First-principles data

DD-RSH-CAM gives an interstitial Ta atom (Ta_i) in BN (F-43m) (remark: the guest may have taken a host atom's site) a distance from the Ta atom to its nearest neighbour, N (charge +5) of 1.82 Å, a distance from the Ta atom to its nearest neighbour, N (charge +4) of 1.83 Å and a distance from the Ta atom to its nearest neighbour, N (charge +1) of 1.83 Å. r²SCAN predicts that a substitutional N impurity at the O site (NO) in ZnO (charge -1, C3v symmetry, local vibrational mode: the 2nd highest of 3, mainly a stretch of Zn-N) (remark: its lab check passed, but had no case like this) has a harmonic wavenumber of 627 cm-1 and a harmonic wavenumber (¹⁵N in place of ¹⁴N at the defect's N) of 610 cm-1. ωB97M-V//ωB97X-D3(BJ) gives the gas-phase oxidative addition Mo(CH2CHCH2)Cp(CO) + NH3 → MoH(CH2CHCH2)(NH2)Cp(CO) a Eckart tunneling factor at the highest transition state (100 °C) of 2.4, a Eckart tunneling factor at the highest transition state (200 °C) of 1.7, a Eckart tunneling factor at the highest transition state (300 °C) of 1.4 and a Eckart tunneling factor at the highest transition state (400 °C) of 1.3. scalar-relativistic Hartree-Fock gives the isolated neutral Se–In diatomic system (lowest electronic state found, relative to the separated-atom limit) (remark: not checked against measurements) an interaction energy (0.3 Å apart) of 10045.8 eV, an interaction energy (0.35 Å apart) of 6790.5 eV, an interaction energy (0.45 Å apart) of 3394.9 eV, an interaction energy (0.5 Å apart) of 2433.4 eV, an interaction energy (0.6 Å apart) of 1361.0 eV and an interaction energy (0.7 Å apart) of 820.0 eV. r²SCAN-D4/SMD//B3LYP-D4 predicts that the aqueous cleavage of the Si-O bond of SiH(OH)2-OSiH3 (a cluster model of hydrogen silsesquioxane) by acid hydrolysis with H3O⁺ (extra explicit waters: 3, etchant: 1 M, mechanism: associative) (remark: this method missed its lab check; the change with temperature is unreliable; probably too high, as the hydronium must stay beside the bond) has a log10 of the Eyring rate per bond in s⁻¹ (80 °C, 1 mol/L of etchant) of -0.5 and a log10 of the Eyring rate per bond in s⁻¹ (160 °C, 1 mol/L of etchant) of 0.1. r²SCAN gives a Zn atom (with a share of the trapped electrons; neighbours O at 2.03, 2.05 and 2.09 Å; nearest metal In at 2.57 Å; 2.01 Å from the defect) at an O vacancy holding one H (charge -1; as H on metal; the missing O was bonded to 3 In and 1 Zn; nearest metals In at 1.7 Å, Zn at 2.0 Å, In at 2.5 Å, In at 2.7 Å and In at 2.8 Å) in low-density a-InGaZnO4 model with ρ = 5.53 g·cm⁻³ (remark: a learned potential made the glass; it may ionize in a larger cell; metals trap two of the electrons, and in HSE06 such forms are almost never as stable as charge +1) a gain of s electrons in the atom's sphere (relative to the same atom without the defect) of 0.08. transition-state theory on rev-vdW-DF2//r²SCAN+rVV10 gives the reaction O-[C3H9Si]* + Ru(EtCp)2 → O-Ru(EtCp)* + [C3H9Si]EtCp (Ru(EtCp)2 = bis(ethylcyclopentadienyl)ruthenium) at a full inhibitor layer of (dimethylamino)trimethylsilane (bound by SiMe3(NMe2) + H* → SiC3H9* + C2H7N; 2.7 per nm²) on amorphous WO3 with 4.1 OH/nm² (model of the native oxide on W) (in-plane cell area 1.46 nm², pressure of the gas 10 Pa) (remark: not checked against measurements; from a constrained structure, not a true saddle; one patch of a glass that a learned potential made; with estimated vibrations) a log10 of the rate constant of the reaction from the adsorbed state in s⁻¹ (250 °C) of -35.2. PBE0-D3(BJ)//ωB97X-D3(BJ) gives the gas-phase dissociative ionization e⁻ + MoCp(OH)2 → MoCp(OH) + OH⁺ + 2 e⁻ (remark: not checked against measurements; a ground state's spin is unsure) a thermochemical threshold energy at 0 K of 16.52 eV. ωB97M-V/SMD//B3LYP-D4 predicts that the aqueous cleavage of the Si-O bond of Si(C2H5)(OH)2-OSiH3 (a cluster model of a low-k film or a silane's monolayer) by OH⁻ (extra explicit waters: 3, etchant: 1 M, mechanism: associative) (remark: this method missed its lab check; the change with temperature is unreliable) has a Gibbs energy barrier at 80 °C (largest rise from the reactants or any minimum reached first) of 68.5 kJ/mol and a log10 of the Eyring rate per bond in s⁻¹ (80 °C, 1 mol/L of etchant) of 2.7. PBEsol on rescaled r²SCAN geometries predicts that a free-standing 1.76 nm thick (111) film of Rh (Fm-3m) (8 layers of atoms, upper face decorated with ordered nitrogen adatoms (8 nm⁻²), J ∥ [1-21], T = 300 K) (remark: not checked against measurements; functionals differ widely on its moments; for the clean film: the relaxation wasn't fully converged) has a ratio to the clean film's ballistic conductance (along the same crystal direction) of 0.910. LDA gives GdAlO3 perovskite (monodomain Pnma crystal, T = 0 K, strain clamped at the stress-free state, pseudocubic axes with a ≤ b ≤ c) a static permittivity along a of 16.0, a static permittivity along b of 17.0 and a static permittivity along c of 17.0. LDA predicts that B1-phase AlN with Lu occupying 4.17% of cation sites (0 GPa, Al46Lu2N48 quasirandom supercell, single configuration) (remark: the same calculation in r2SCAN+rVV10 missed its lab check) has an energy relative to the wurtzite phase of 204.6 meV per formula unit. PBE0-D3(BJ) on r²SCAN+rVV10 geometries gives the reaction Si-N + NH3 → Si-NH2 + H-N of one molecule with one Si-N bond in Si3N4 in the amorphous state (one bond chosen as representative, 1.84 Å long, coordination 4 N at the attacked Si and 3 Si at the leaving N, angles to the bond at that N 102° and 118°) (remark: barely checked against measurements; a learned potential made the glass; other bonds change too; probably about 0.2 eV too low, to judge by coupled cluster on molecules; the highest of 2 saddles; the molecule is no longer intact at the start; a higher saddle may lie on the way) an activation barrier (from the molecule's lowest state beside the bond) of 0.52 eV. RPBE gives a substitutional Zn impurity at the Ru site (ZnRu) in CsCl-type RuAl (remark: not checked against measurements) an isotropic principal value of the elastic dipole (positive if it expands the crystal) of 2.7 eV. harmonic transition-state theory on RPBE//rev-vdW-DF2 predicts that the reaction MoO(NH3)Cl3* → MoOCl3* + NH3* on Mo/N-terminated β-Mo2N(001) (remark: only an estimate, as no saddle converged) has a log10 of the forward rate constant in s⁻¹ (200 °C) of 6.6, a log10 of the forward rate constant in s⁻¹ (300 °C) of 7.9 and a log10 of the forward rate constant in s⁻¹ (400 °C) of 8.9. HSE gives interstitial C in monoclinic HfO2 (P21/c) (charge +1, spin 1/2, about C1 symmetry, nucleus: O with 4 Hf at 2.08 to 2.24 Å, 2.54 Å from the atom with the most spin) a principal ¹⁷O hyperfine value (smallest in size) of -14.9 MHz, a principal ¹⁷O hyperfine value (middle in size) of -15.0 MHz, a principal ¹⁷O hyperfine value (largest in size) of -24.2 MHz and a core-polarization part of the isotropic ¹⁷O hyperfine coupling of 2.10 MHz. r²SCAN on r²SCAN+rVV10 geometries predicts that a C atom (bonded to 3 H and O) of intact adsorbed SiMe3(OMe) on pristine TiN(100) (coverage 0.86 × 10¹⁴ cm⁻²) has a Bader charge of C (ground state) of 0.42 e. binary-encounter-Bethe (BEB) theory on Hartree-Fock orbitals with an ωB97M-V threshold predicts that gaseous CF3CHF (name: 1,2,2,2-tetrafluoroethyl radical) (remark: not checked against measurements) has an electron energy at the peak of the ionization cross section of 120 eV. r²SCAN predicts that the Mo-C pair (Mo on Cu's site and interstitial C) in Cu (Fm-3m) (separated by 1.88 Å, 4 host atoms adjacent to both, 5 Cu around C, 108-site supercell) has a change in the relaxation volume on pairing of 0.8 Å³, a largest displacement of a host atom of 0.16 Å, a Bader charge of Mo of 0.78 e, a shortest Mo-Cu distance of 2.55 Å, a displacement of Mo off the lattice site of 0.10 Å and a Bader charge of C of -1.04 e. ωB97M-V//ωB97X-D3(BJ) gives gaseous Sc(OH)2 (name: dihydroxoscandium) a Sc 4s share of the extra electron's orbital in the relaxed anion of 66 %, a Sc 3d share of the extra electron's orbital in the relaxed anion of 15 %, a share of the extra electron's orbital in the relaxed anion that lies outside the free atoms' occupied shells of 17 % and a root-mean-square radius of the extra electron's orbital in the relaxed anion of 2.6 Å. r²SCAN gives hexagonal ZnO (P63mc) in which Ge substitutes for 2.08% of the Zn (dopant concentration 8.8×10²⁰ cm⁻³) (neutral dopants in a periodic supercell, lattice constants fixed at the undoped r2SCAN values, 3m site symmetry) (remark: not checked against measurements) a mean nearest-neighbor distance of Ge of 1.808 Å, a shortest nearest-neighbor distance of Ge of 1.807 Å, a longest nearest-neighbor distance of Ge of 1.811 Å, a displacement of Ge from the lattice site of 0.02 Å and a mean nearest-neighbor distance of the replaced atom in the undoped host of 1.973 Å. HSE06 ΔSCF on r²SCAN geometries predicts that the Si self-interstitial (Si_i) in 4H-SiC (P6_3mc) (4H polytype, charge +4, atom: Si with 4 C at 1.82 to 1.83 Å and 6 Si at 2.39 to 2.40 Å, part of the defect) (remark: such values missed their lab check; the frozen core may make Si's shifts 10 to 20% too large) has a core-level Si 2p binding-energy shift (relative to the mean over Si's sites in the perfect crystal) of 3.66 eV. ωB97M-V//ωB97X-D3(BJ) gives the gas-phase dissociative electron attachment e⁻ + ZrHCl3 → ZrCl3 + H⁻ (remark: not checked against measurements) a thermochemical threshold energy at 0 K of 2.15 eV. transition-state theory on HSE06-D3(BJ)//r²SCAN+rVV10 gives the reaction Si-H* + SiH4 → Si-SiH3* + H2 on Si(110) at 1 ML H coverage (one H on every top-layer Si) (in-plane cell area 1.25 nm², pressure of the gas 10 Pa) (remark: r2SCAN+rVV10 missed its lab check on sticking probabilities; a lower path may exist) a Arrhenius activation energy of the reaction from the adsorbed state (250 °C) of 2.48 eV, a log10 of the rate constant of the reaction from the adsorbed state in s⁻¹ (250 °C) of -12.1, a log10 of the reverse rate constant in s⁻¹ (250 °C) of -15.0 and a log10 of the reaction probability per collision (250 °C) of -24.6.